First-principles data

crystal & space group & system & functional & result \\
\hline
rhombohedral RbLaS2 (rubidium lanthanum sulfide) & #166 & (0001)-plane biaxial strain: +2%, cell clamped out of plane & PET-OMat-S (machine-learned potential) & strain energy 7.209 meV/atom; mean in-plane normal stress in the tension-positive convention 1.786 GPa \\
tetragonal TiNbCo4Al2 intermetallic & #115 & (001) plane strained biaxially by -0.5% & GGA-PBE & lattice parameter a 3.547 Å; cell length c 8.152 Å; density ρ 6.971 g/cc; mean NN distance 2.508 Å; shortest Co nearest-neighbour distance 2.508 Å; longest center-to-vertex distance in the Co coordination polyhedron 2.737 Å \\
monoclinic InAl5P6 (indium aluminum phosphide) & #8 & -3% [010] uniaxial strain, lateral dimensions fixed & HSE06@PBE & calculated lowest direct band-gap energy E_dir 2.686 eV \\
PbO (lead oxide) & - & freestanding sheet & r²SCAN & conduction band minimum below the vacuum level 1.85 eV \\
Cu3TeS3Cl & R3m & -2.4% biaxial strain in the (10-10) plane & r2SCAN0 & calculated lowest direct band-gap energy E_dir 2.563 eV \\
hexagonal ordered CaCl1.5Br0.5 & #187 & - & GGA-PBEsol & E_f -2.20 eV atom⁻¹ \\
tetragonal Cd7Al intermetallic & #123 & - & GGA-PBEsol & lowest q = 0 optical phonon frequency ν_opt (minus sign if imaginary) 36.49 cm^-1 \\
rhombohedral ordered Mg0.2Zn0.8S0.8Se0.2 & #160 & (10-10) plane strained biaxially by +0.75% & MACE-MPA-0 (machine-learned potential) & strain energy 0.849 meV/atom; mean in-plane normal stress in the tension-positive convention 0.835 GPa \\